Computed values

r2SCAN+U predicts that MgFeTeO$_{6}$ (No. 149) has a nearest neighbours (Te–O) of 1.93 Å, a nearest neighbours (Fe–O) of 1.94 Å and a nearest neighbours (Mg–O) of 2.16 Å.
r²SCAN predicts that La$_{2}$Rh$_{4}$Sn$_{3}$Sb (No. 115) has a nearest neighbours (Rh–Sn) of 2.61 Å, a nearest neighbours (Rh–Sb) of 2.63 Å and a nearest neighbours (La–Sn) of 3.47 Å.
r²SCAN predicts that Ag$_{8}$Te$_{2}$S (No. 12) has a nearest neighbours (Ag–S) of 2.71 Å, a nearest neighbours (Ag–Ag) of 2.79 Å and a nearest neighbours (Ag–Te) of 2.84 Å.
r2SCAN+rVV10 gives (H$_{3}$O)NO$_{3}$·2H$_{2}$O (No. 19) a nearest neighbours (H–O) of 0.98 Å and a nearest neighbours (N–O) of 1.25 Å.
r²SCAN predicts that ScRh8 (I4/mmm) has a nearest neighbours (Rh–Rh) of 2.66 Å and a nearest neighbours (Sc–Rh) of 2.73 Å.
r2SCAN+U+rVV10 gives KCuCrCl$_{6}$ (No. 5) a nearest neighbours (Cr–Cl) of 2.31 Å, a nearest neighbours (Cu–Cl) of 2.31 Å and a nearest neighbours (K–Cl) of 3.07 Å.
r²SCAN gives HfRhAu$_{2}$ (No. 129) a nearest neighbours (Hf–Rh) of 2.72 Å, a nearest neighbours (Rh–Au) of 2.82 Å and a nearest neighbours (Au–Au) of 2.91 Å.
r²SCAN gives Cu$_{14}$ZnSi (No. 38) a nearest neighbours (Cu–Cu) of 2.50 Å, a nearest neighbours (Cu–Si) of 2.52 Å and a nearest neighbours (Cu–Zn) of 2.52 Å.
r²SCAN predicts that Ca$_{2}$PdGe (No. 11) has a nearest neighbours (Pd–Ge) of 2.51 Å and a nearest neighbours (Ca–Pd) of 2.88 Å.
r²SCAN gives CoPtZnGa (F-43m) a nearest neighbours (Co–Ga) of 2.59 Å, a nearest neighbours (Co–Zn) of 2.59 Å and a nearest neighbours (Pt–Zn) of 2.59 Å.
r²SCAN gives SrAg$_{2}$In$_{4}$ (No. 62) a nearest neighbours (Ag–In) of 2.84 Å and a nearest neighbours (Sr–In) of 3.41 Å.
r²SCAN gives Ni$_{2}$GaAl (No. 123) a nearest neighbours (Ni–Al) of 2.48 Å and a nearest neighbours (Ni–Ga) of 2.49 Å.
r2SCAN+rVV10 gives C$_{6}$H$_{20}$I$_{4}$N$_{2}$O$_{2}$Pb (No. 14) a nearest neighbours (H–O) of 0.97 Å, a nearest neighbours (N–H) of 1.03 Å, a nearest neighbours (H–C) of 1.09 Å, a nearest neighbours (H–I) of 2.56 Å and a nearest neighbours (Pb–I) of 3.17 Å.
r²SCAN predicts that Rb2YTe3O12 (R-3m) has a nearest neighbours (Te–O) of 1.86 Å, a nearest neighbours (Y–O) of 2.23 Å and a nearest neighbours (Rb–O) of 3.19 Å.
r²SCAN predicts that Sr$_{4}$InAl (No. 2) has a nearest neighbours (Al–Al) of 2.63 Å, a nearest neighbours (Sr–Al) of 3.39 Å and a nearest neighbours (Sr–In) of 3.48 Å.
r2SCAN+rVV10 gives Sr$_{4}$Rh (No. 64) a nearest neighbours (Sr–Rh) of 2.88 Å.